{"compound": "Ba4Nb14O23", "space_group": "Cmmm", "system": "neutral O monovacancy (V_O), O-rich environment, lattice site 4h, frac. coords 0.34 0 0.5", "method": "DFT (r2SCAN)", "formation enthalpy [eV]": 6.07}
{"compound": "CuAu-I-type MnIr(1 0 1) surface", "system": "terminated by MnIr over MnIr", "method": "DFT (r2SCAN)", "surface energy [J/m²]": 2.39}